Calculated properties

Compound; Symmetry; Functional; Mean distance from Hf to its 14 nearest neighbours [Å]
HfZr5AuSn; Pmm2; r2SCAN; 3.224